CrB-type YGe (Cmcm), (100) surface, 6.4 Å film
functional: r2SCAN meta-GGA
work function: 3.88 eV

TaRh2 (Cmcm), (010) surface, 11.9 Å film
functional: r2SCAN+D3(BJ)-ATM+SOC
work function: 4.71 eV